DFT results

1. BaSr2Cu3O6 [C2/m]: LDA (remark: doubtful: it includes the strain energy of another functional's geometry) energy of mixing ΔE_mix (reference states: SrCuO2 and BaCuO2, both in space group P4/mmm) 13.54 meV/atom